Simulation summary

According to r2SCAN+rVV10, Sr$_{2}$As$_{3}$ (Pnna) has a ΔE$_{f}$ of -1.04 eV/atom.

According to r²SCAN, Hf$_{3}$MoMn$_{8}$ (P1) has a ΔE$_{f}$ of -0.08 eV/atom.